First-principles data

| Crystal | Symmetry | System | Theory | Remark | Result |
|---|---|---|---|---|---|
| gas-phase dissociative ionization e⁻ + Ta(NtBu)F → TaF⁺ + NtBu + 2 e⁻ | - | - | r2SCAN-D4//ωB97X-D3(BJ) | not checked against measurements | thermochemical threshold at 0 K 13.42 eV |
| diamond cubic elemental silicon | - | N<sub>Si</sub>–Sn<sub>Si</sub>, charge -1, Cs but nearly C3v symmetry, local vibrational mode: the highest of 2 | DFT (r2SCAN) | - | fractional contribution of the defect's nitrogen atom to the kinetic energy of the mode 0.78; squared amplitude of the normalised mass-weighted eigenvector on a Si atom 1.83 Å from the defect N, larger of 2 such values 0.10; fraction of the mode's kinetic energy on a Si atom 1.83 Å from the defect's N atom (smaller fraction of 2 such atoms) 0.10; angular deviation from ⟨110⟩ of the motion of the nitrogen atom in the defect 1 deg |
| the gas-phase dissociation MoCl2I⁺ → MoClI + Cl⁺ | - | - | ωB97M-V//ωB97X-D3(BJ) | not checked against measurements | E<sub>diss</sub> at 0 K 8.02 eV |
| the gas-phase reaction Co(MeCp)(C2H4)2 + NH3 → Co(NH2)(C2H4)2 + MeCpH | - | - | transition-state theory on r2SCAN-D4//PBE0-D3(BJ) | not checked against measurements; the products need a change of spin; the barrier from the reactants' complex may be much higher | log10 of the rate per molecule in s⁻¹ at a co-reactant partial pressure of 100 Pa and 200 °C -18.9; log10 of the rate per molecule in s⁻¹ at a co-reactant partial pressure of 100 Pa and 300 °C -14.9; log10 of the rate per molecule in s⁻¹ at a co-reactant partial pressure of 100 Pa and 400 °C -12.1 |
| Ge–O scission in GeH<sub>3</sub>-OH by HCl(aq) | - | 3 further explicit waters, etchant at 1 mol/L, its parts already together, associative path | r2SCAN-D4/SMD//B3LYP-D4 | this method missed its lab check | G<sub>rel</sub> of the reactant complex (RC) at 25 °C, with the infinitely separated reactants set to zero 10.0 kJ/mol; Gibbs energy change at 25 °C on going from the separated reactants to transition state 1 (Ge-Cl formation accompanied by 2 H transfers) 24.8 kJ/mol; relative Gibbs energy of the intermediate adduct (25 °C, separated reactants taken as zero) 4.5 kJ/mol; relative Gibbs energy of the post-reaction complex (25 °C, separated reactants as zero) 3.0 kJ/mol |
| monoclinic zirconium oxide | P2<sub>1</sub>/c | F<sub>i</sub>–H<sub>i</sub>, charge +1, spin 1/2, about C1 symmetry, nucleus: Zr with 7 O at 2.06 to 2.33 Å and 1 F at 2.25 Å, 2.23 Å from the atom with the most spin | hybrid DFT (HSE06) | the isotropic part is numerically unsure by about 3 MHz; the isotropic part lacks core polarization | ⁹¹Zr principal hyperfine coupling constant of smallest magnitude 1.27 MHz; intermediate-magnitude principal value of the ⁹¹Zr hyperfine tensor 4.94 MHz; largest-magnitude principal value of the ⁹¹Zr hyperfine tensor 5.55 MHz |
| ZrO<sub>2</sub> in the tetragonal P42/nmc structure with Y replacing 6.25% of the cations, charge-balanced by vacancies on 1.56% of the O sites | - | clamped to the polar phase's (111) plane at +2% biaxial strain, in its own lowest orientation, one quasi-random Zr30Y2O63 cell | r2SCAN+rVV10 | the tetragonal cell is distorted, and is tetragonal only on average | mass density 5.901 g/cm3; effective frequency of the polar lattice vibrations 234 cm^-1 |
| amorphous In-Ga-Zn-O (In:Ga:Zn = 3:1:2) | - | nearest metal to an H on metal at an O vacancy holding one H (charge +1) | r2SCAN ΔSCF | not checked against measurements; a learned potential made the glass; without the cell's charged background, about 0.2 eV higher per unit of positive charge; some sites aren't minima in HSE06; some sites include a lasting rearrangement of the glass | average In 3d chemical shift at 9 indium sites from the mean indium binding energy in the defect-free film 0.15 eV; In 3d XPS binding-energy shift from the element's average in the defect-free film (lowest of 9 sites occupied by In) -0.15 eV; In 3d BE shift vs. the defect-free film's In mean (highest of 9 sites occupied by In) 0.45 eV; In 3d XPS binding energy shift from the indium average of the defect-free film, mean of the 6 sites coordinated to 4 O and 1 H 0.15 eV; In 3d XPS binding energy shift from the indium average of the defect-free film, mean of the 3 sites coordinated to 5 O and 1 H 0.14 eV |
| zinc-blende GeSi | - | Au<sub>Ge</sub>, in the growth that favours it most, with chemical potentials relative to the elements of -0.02 eV for Au and 0 eV for Ge | r2SCAN with HSE06 band edges | not checked against measurements | defect formation energy of the 0 charge state for E<sub>F</sub> at the valence band edge 1.47 eV; defect formation energy of the -1 charge state for E<sub>F</sub> at the valence band edge 2.04 eV; defect formation energy of the -2 charge state for E<sub>F</sub> at the valence band edge 3.03 eV; formation energy with the Fermi level at midgap 1.47 eV |
| tetragonal PbTiO<sub>3</sub>(001) film (space group P4mm) between two short-circuited SrO-terminated SrRuO<sub>3</sub>(001) electrodes | - | 17 cation planes thick, ending in TiO2, cubic perovskite SrRuO3 strained to fit the film, abrupt single-domain model, with Zr in place of all the outermost cations at its top interface, at the top electrode | RPBE on r2SCAN+rVV10 geometries | the same calculation in r2SCAN+rVV10 missed its lab check; sensitive to spin; a band edge is near the Fermi level in r2SCAN+rVV10, so carriers may spill into the film; carriers spilled into the film in r2SCAN+rVV10, so barriers and fields reflect a pinned band edge, not the interface; includes any change in the interface's bonding | change in electron Schottky barrier height on polarization reversal (P away from minus toward the electrode) 0.72 eV |
| α-Al2O3 | R-3c | B on O's site | DFT (r2SCAN) | - | minimum B–O interatomic distance in charge state +1 1.62 angstrom; off-center distance of the B dopant, charge state +1 1.03 angstrom; minimum B–Al interatomic distance in charge state -3 1.85 angstrom; off-center distance of the B dopant, charge state -3 0.04 angstrom |
| vapor-phase ligand metathesis of SiH<sub>2</sub>Cl<sub>2</sub> with SiH<sub>3</sub>N(CH<sub>3</sub>)<sub>2</sub> giving SiHCl<sub>2</sub>N(CH<sub>3</sub>)<sub>2</sub> and SiH<sub>4</sub> | - | - | transition-state theory with Eckart tunneling on r2SCAN-D4//ωB97X-D3(BJ) | not checked against measurements; part of the path wasn't followed, so the barrier may be higher | base-10 logarithm of the limiting high-pressure rate constant k<sub>∞</sub> in cm³ molecule⁻¹ s⁻¹ at 100 °C -25.2; base-10 logarithm of the limiting high-pressure rate constant k<sub>∞</sub> in cm³ molecule⁻¹ s⁻¹ at 200 °C -23.2; base-10 logarithm of the limiting high-pressure rate constant k<sub>∞</sub> in cm³ molecule⁻¹ s⁻¹ at 300 °C -21.9; base-10 logarithm of the limiting high-pressure rate constant k<sub>∞</sub> in cm³ molecule⁻¹ s⁻¹ at 400 °C -20.9 |
| MeSO3H adsorbed on bare W(110) | - | coverage 0.88 per nm², reacted: split into CH3SO2 (on W) and OH (on W), 1 S-O bond opened | r2SCAN+rVV10 | this method missed its lab check; other products may be lower | reactive adsorption energy E<sub>ads</sub> vs. gas-phase adsorbate (more negative = stronger binding) -4.48 eV |
| the aqueous equilibrium [SnCl(OH)3(H2O)2] + Cl⁻ + H⁺ ⇌ [SnCl2(OH)2(H2O)2] + H2O | - | - | PBE0-D3(BJ)/SMD//B3LYP-D4 with 12 explicit outer waters | not checked against measurements, and ωB97M-V/SMD's mean absolute error on binding constants is 1.8 log units | log10 equilibrium constant (25 °C) -0.9 |
| H<sub>2</sub>O* + O* → 2 OH* on the Al/Co-terminated CoAl(110) surface | - | - | rev-vdW-DF2 | - | O–H distance in the transition state, breaking bond 1.29 angstrom; hydrogen-oxygen distance in the activated complex (bond being formed) 1.16 angstrom; magnitude of the imaginary frequency at the transition state in the rigid-slab approximation 596 cm^-1; Bader charge on the adsorbate in the transition state (net) -1.48 e; zero-point energy contribution to the forward activation barrier -0.10 eV |
| pristine Rh(111) | - | surface Rh atom (bonded to 9 Rh, and to N of the adsorbate; 0.1 Å above the adsorbate-free surface's top heavy atom) beside intact adsorbed pyridine, coverage 1.01 per nm² | r2SCAN+rVV10 | - | shortest Rh-Rh bond distance 2.67 angstrom; longest Rh–Rh bond length 2.76 angstrom; surface–adsorbate Rh–N bond length 2.09 angstrom |
| Pb<sub>2</sub>Y | Cmcm | r2SCAN structure, axes c < a < b | DFT (PBEsol) | - | ballistic-limit conductance per cross-sectional area, current crossing the (111) plane 0.514 ×10¹⁵ S/m² |
| elementary step CH<sub>3</sub>C(CH<sub>2</sub>)CH<sub>3</sub>* → CH<sub>3</sub>C(CH<sub>2</sub>)CH<sub>2</sub>* + H* on β-Mo<sub>2</sub>N(001) (Mo/N termination) | - | - | rev-vdW-DF2 | not checked against measurements | ΔE<sub>rxn</sub> (species adsorbed separately) -0.39 eV |
| O-vacancy defect near the interface of an amorphous HfO<sub>2</sub> film on amorphous InGaZnO<sub>4</sub> | - | 6.7 Å into the amorphous InGaZnO4 from interface 2, total charge 0, reaction: the O vacancy + H2 → 2 H on its cations | r2SCAN+rVV10 | one path at one site in one model; may include a change elsewhere in the stack; not checked against measurements | energy at the top of the minimum-energy path relative to the unreacted neutral site and isolated H<sub>2</sub> 1.32 eV |
| gaseous RhMe(CO)4 | - | name: tetracarbonyl(methyl)rhodium | binary-encounter-Bethe (BEB) theory on Hartree-Fock orbitals with an ωB97M-V threshold | not checked against measurements; Hartree-Fock's electronic state may differ from DFT's | electron collisional ionisation rate coefficient in a Maxwellian plasma with kT_e = 2 eV 4.8e-16 m³/s; electron collisional ionisation rate coefficient in a Maxwellian plasma with kT_e = 3 eV 3.3e-15 m³/s; electron collisional ionisation rate coefficient in a Maxwellian plasma with kT_e = 5 eV 2e-14 m³/s; electron collisional ionisation rate coefficient in a Maxwellian plasma with kT_e = 10 eV 1.1e-13 m³/s |
| F-atom loss on electron ionization of gaseous CH<sub>2</sub>FCl (products: CH<sub>2</sub>Cl⁺ + F + 2 e⁻) | - | - | r2SCAN-D4//ωB97X-D3(BJ) | - | thermochemical threshold at 0 K 13.46 eV |
| S solute at the (10-11)[1-210] symmetrical tilt grain boundary in hcp Ru | - | substituting for Ru 1.4 Å from the boundary plane, one solute atom per 0.66 nm² | DFT (r2SCAN) | this method missed its lab check | ΔE<sub>seg</sub> (bulk Ru substitutional reference, negative = exothermic segregation) -0.34 eV |
| amorphous HfO2 with 6.7 OH per nm² | - | Hf atom (in Cl2HHfO; bonded to O and 2 Cl, and to 2 O of the surface) of the adsorbed product of the step O-HfCl3* + H2O → O-HfCl2(OH)* + HCl (earlier: HfCl4 binds at O-H and loses Cl as HCl), coverage 0.84 per nm² | r2SCAN ΔSCF on r2SCAN+rVV10 geometries | its lab check passed, but had no case like this; one small patch, and a learned potential made the glass; its calibration, in a metal, may not carry over; the product may have lower forms; less sure for a transition metal in a compound | E<sub>B</sub>(Hf 4f7/2) (adsorbate-free surface E<sub>vac</sub> = 0, calibrated to one experimental line) 21.27 eV |
| reactant complex of the gas-phase silylation Cu(Me-amd) + SiH4 → Cu(SiH3) + HMe-amd | - | singlet; HMe-amd: N,N'-dimethylacetamidine, Me-amd: N,N'-dimethylacetamidinate | PW6B95-D3(BJ)//ωB97X-D3(BJ) | not checked against measurements | relative enthalpy at 298 K (vs. separated reactants) -87.7 kJ/mol |